crystal & functional & remark & adsorption energy (negative if bound) [eV] & formation energy (against Rh(s), HF(g) and H2(g)) [eV] \\
\hline
RhF₄(ads) on Rh(111) & rev-vdW-DF2 & this method missed its lab check & -3.95 & 1.09 \\